Formula & Case & Method & Remark & E_f (q = -2) [eV] \\
\hline
interstitial O in amorphous InGaZnO4 & mean over 3 sites with 1 In + 1 Ga + 2 Zn around the defect's anion, Fermi level at the conduction band minimum, against ½O2 & hybrid DFT (HSE06) & a learned potential made the glass; not checked against measurements, and a related check on crystals missed & -0.87 \\